Calculated properties

Calculations on a (11-20)-oriented TiAlO3 surface in R3c (thickness t = 9.9 Å) with MACE-MPA-0 (machine-learned potential) yield a surface energy of 1.20 J/m2.

With MACE-MPA-0+D3(BJ) (machine-learned potential), we obtain for Ge$_\text{Ga}$ (site 1 of 2) in ε-GaTe (1-in-16 replacement) a substitution energy of 0.85 eV.

Calculations on the (100) surface of Li3Cl2I in I4/mmm (3.9 Å film) with HSE06 yield an ionization energy of 6.11 eV.

Calculations on the (100) surface of AlB2N2P in Imm2 (6.7 Å film) with PBEsol yield an ionization energy of 4.19 eV.